With r²SCAN, we obtain for an unsupported 1.31-nm-thick nanosheet with (110) faces, made of Ru₂Al₃ (I4/mmm) (conduction along [11̄1̄] at 300 K, 6 atomic planes thick) (remark: not checked against measurements) a ballistic Landauer conductance per unit width at μ − E_F = -0.2 eV of 5.65 G₀/nm, a ballistic Landauer conductance per unit width at μ − E_F = -0.1 eV of 6.19 G₀/nm, a ballistic Landauer conductance per unit width at μ − E_F = +0.1 eV of 6.38 G₀/nm and a ballistic Landauer conductance per unit width at μ − E_F = +0.2 eV of 5.62 G₀/nm.
With ωB97M-V/SMD//B3LYP-D4, we obtain for the B-O bond-breaking reaction in wet etching of borosilicate glass (modeled as a B(OH)₂-OSi(OH)₃ cluster) by aqueous OH⁻ (no additional explicit H2O molecules, 1 mol/L etchant, associative route) (remark: this method missed its lab check; with so few waters the separated reactants lie too high, so the etchant seems too reactive) an electronic energy of the reactant complex relative to the isolated reactants of -106.2 kJ mol⁻¹, a relative electronic energy of TS1 (B–O formation and H transfer, separated reactants set to zero) of -70.2 kJ mol⁻¹, an adduct-intermediate electronic energy measured from the reactants at infinite separation of -117.5 kJ mol⁻¹, a ΔE_elec of the B–O bond-breaking transition state TS2 vs. separated reactants of -62.9 kJ mol⁻¹ and an E_elec(PC) rel. to isolated reactants of -104.7 kJ mol⁻¹.
With HSE, we obtain for interstitial C next to interstitial O in 4H-SiC (P63mc) (net spin 1 μB at charge -1 and 0 μB at charge -2) (remark: such values missed their lab check) a structural relaxation energy of the q = -1 state from the atomic positions of the q = -2 state of 0.83 eV, a Huang–Rhys factor S for relaxation in charge state -1 from the geometry of charge state -2 of 20, an effective phonon energy ħΩ in charge state -1, along the -1/-2 configuration coordinate of 38 meV, a structural relaxation energy of the q = -2 state from the atomic positions of the q = -1 state of 0.55 eV, a Huang–Rhys factor S for relaxation in charge state -2 from the geometry of charge state -1 of 9.2 and an effective phonon energy ħΩ in charge state -2, along the -1/-2 configuration coordinate of 55 meV.
Calculations on dissolved Rh in Ta4N5 (I4/m) (rich limits set by the pure elements or spontaneous vacancies, ignoring other compounds) with r²SCAN (remark: not checked against measurements) yield an equilibrium E_a for interstitial diffusion from the ground-state site, Ta-rich of 6.30 eV and an equilibrium E_a for interstitial diffusion from the ground-state site, N-rich of 4.98 eV.